Calculated properties

When amorphous Fe$_{0.61}$Hf$_{0.19}$B$_{0.2}$ is calculated with r2SCAN meta-GGA (remark: a learned potential made the glass; the density missed its lab check), the mean coordination by solid-angle shells is 11.945 and the mean bond length by solid-angle shells is 2.584 Å.
We ran r2SCAN meta-GGA on amorphous Co$_{0.67}$Zr$_{0.07}$B$_{0.26}$ (remark: a learned potential made the glass; the density missed its lab check) and found that its mean coordination by solid-angle shells is 11.885 and its mean bond length by solid-angle shells is 2.421 Å.
We ran r2SCAN meta-GGA on amorphous Co$_{0.83}$Zr$_{0.17}$ (remark: a learned potential made the glass; the density missed its lab check) and found that its mean coordination by solid-angle shells is 12.385 and its mean bond length by solid-angle shells is 2.623 Å.
When amorphous Fe$_{0.38}$Co$_{0.2}$Ta$_{0.13}$B$_{0.29}$ is calculated with r2SCAN meta-GGA (remark: a learned potential made the glass; the density missed its lab check), the mean coordination by solid-angle shells is 11.860 and the mean bond length by solid-angle shells is 2.459 Å.
When amorphous Co$_{0.6}$Ti$_{0.15}$B$_{0.25}$ is calculated with r2SCAN meta-GGA (remark: a learned potential made the glass; the density missed its lab check), the mean coordination by solid-angle shells is 11.905 and the mean bond length by solid-angle shells is 2.425 Å.
We ran r2SCAN meta-GGA on amorphous Fe$_{0.65}$Co$_{0.17}$Nb$_{0.13}$Zr$_{0.05}$ (remark: a learned potential made the glass; the density missed its lab check) and found that its mean coordination by solid-angle shells is 12.505 and its mean bond length by solid-angle shells is 2.658 Å.
When amorphous Co$_{0.86}$Y$_{0.14}$ is calculated with r2SCAN meta-GGA (remark: a learned potential made the glass; the density missed its lab check), the mean coordination by solid-angle shells is 12.185 and the mean bond length by solid-angle shells is 2.658 Å.
We ran r2SCAN meta-GGA on amorphous Fe60B32Ta8 (remark: a learned potential made the glass; the density missed its lab check) and found that its mean coordination by solid-angle shells is 11.735 and its mean bond length by solid-angle shells is 2.428 Å.
We ran r2SCAN meta-GGA on amorphous Co59B26Ta8P7 (remark: a learned potential made the glass; the density missed its lab check) and found that its mean coordination by solid-angle shells is 11.660 and its mean bond length by solid-angle shells is 2.398 Å.
We ran r2SCAN meta-GGA on amorphous Fe$_{0.46}$Ni$_{0.38}$Hf$_{0.16}$ (remark: a learned potential made the glass; the density missed its lab check) and found that its mean coordination by solid-angle shells is 12.375 and its mean bond length by solid-angle shells is 2.635 Å.
When amorphous Ca$_{0.54}$Zr$_{0.07}$Si$_{0.15}$B$_{0.24}$ is calculated with r2SCAN meta-GGA (remark: a learned potential made the glass; the density missed its lab check), the mean coordination by solid-angle shells is 10.820 and the mean bond length by solid-angle shells is 3.238 Å.
When amorphous Co$_{0.74}$Zr$_{0.19}$Mo$_{0.07}$ is calculated with r2SCAN meta-GGA (remark: a learned potential made the glass; the density missed its lab check), the mean coordination by solid-angle shells is 12.290 and the mean bond length by solid-angle shells is 2.659 Å.
We ran r2SCAN meta-GGA on amorphous Co$_{0.61}$Ga$_{0.2}$Zr$_{0.19}$ (remark: a learned potential made the glass; the density missed its lab check) and found that its mean coordination by solid-angle shells is 12.100 and its mean bond length by solid-angle shells is 2.67 Å.
When amorphous Fe$_{0.59}$Mo$_{0.13}$B$_{0.28}$ is calculated with r2SCAN meta-GGA (remark: a learned potential made the glass; the density missed its lab check), the mean coordination by solid-angle shells is 11.800 and the mean bond length by solid-angle shells is 2.462 Å.
We ran r2SCAN meta-GGA on amorphous Zr$_{0.53}$Cu$_{0.35}$Ti$_{0.12}$ (remark: a learned potential made the glass; the density missed its lab check) and found that its mean coordination by solid-angle shells is 12.160 and its mean bond length by solid-angle shells is 2.961 Å.
When amorphous Fe68B26Zr6 is calculated with r2SCAN meta-GGA (remark: a learned potential made the glass; the density missed its lab check), the mean coordination by solid-angle shells is 11.845 and the mean bond length by solid-angle shells is 2.472 Å.
We ran r2SCAN meta-GGA on amorphous Co$_{0.61}$Ga$_{0.15}$Zr$_{0.13}$Hf$_{0.11}$ (remark: a learned potential made the glass; the density missed its lab check) and found that its mean coordination by solid-angle shells is 12.210 and its mean bond length by solid-angle shells is 2.693 Å.
When amorphous Ni$_{0.61}$Ir$_{0.34}$Ca$_{0.05}$ is calculated with r2SCAN meta-GGA (remark: a learned potential made the glass; the density missed its lab check), the mean coordination by solid-angle shells is 11.793 and the mean bond length by solid-angle shells is 2.602 Å.
When amorphous Co81Fe7Zr7B5 is calculated with r2SCAN meta-GGA (remark: a learned potential made the glass; the density missed its lab check), the mean coordination by solid-angle shells is 12.420 and the mean bond length by solid-angle shells is 2.54 Å.
We ran r2SCAN meta-GGA on amorphous Fe$_{0.56}$Hf$_{0.09}$Zr$_{0.09}$B$_{0.26}$ (remark: a learned potential made the glass; the density missed its lab check) and found that its mean coordination by solid-angle shells is 11.670 and its mean bond length by solid-angle shells is 2.551 Å.
We ran r2SCAN meta-GGA on amorphous Co$_{0.64}$Nb$_{0.14}$P$_{0.22}$ (remark: a learned potential made the glass; the density missed its lab check) and found that its mean coordination by solid-angle shells is 12.010 and its mean bond length by solid-angle shells is 2.551 Å.
We ran r2SCAN meta-GGA on amorphous Fe$_{0.56}$Co$_{0.25}$Zr$_{0.05}$B$_{0.14}$ (remark: a learned potential made the glass; the density missed its lab check) and found that its mean coordination by solid-angle shells is 12.300 and its mean bond length by solid-angle shells is 2.526 Å.
We ran r2SCAN meta-GGA on amorphous Ni57Zr35Si8 (remark: a learned potential made the glass; the density missed its lab check) and found that its mean coordination by solid-angle shells is 11.823 and its mean bond length by solid-angle shells is 2.773 Å.
When amorphous Ni$_{0.65}$Hf$_{0.16}$Co$_{0.09}$N$_{0.1}$ is calculated with r2SCAN meta-GGA (remark: a learned potential made the glass; the density missed its lab check), the mean coordination by solid-angle shells is 11.283 and the mean bond length by solid-angle shells is 2.535 Å.